When the (11-20) surface plane of AlHgInO4 (R3m) (8.4 Å film) is calculated with PBE, the VBM depth below vacuum is 6.3 eV. When the (0001) surface of Cu3Sn (P63/mmc) (8.5 Å film) is calculated with WC, the density of states within about 0.2 eV of the Fermi energy is 0.283 states/eV per atom. When a sheet of BiGeScTe4 (R3m) (1 layer) is calculated with rev-vdW-DF2, the hole effective mass (harmonic mean over directions) is 0.410 m_e. We ran PBE on the (111) surface of Ni (Fm-3m) (17.8 Å film) (remark: doubtful) and found that its magnetization M is 0.6 μ_B/atom.